Pt₃Al₂ (P6₃/mmc), (0001) slab, 6.5 Å thick film by HSE (remark: doubtful: it includes the strain energy of another functional's geometry) -> specific surface energy 1.10 J/m²
Zn₂AlTe₄ (P-42m), substitutional Pb on the Al site (Pb_Al), substituted fraction x = 1/4 by r2SCAN+SOC -> near-Fermi-level density of states (DOS, window half-width ≈ 0.4 eV) 0.459 states/eV per atom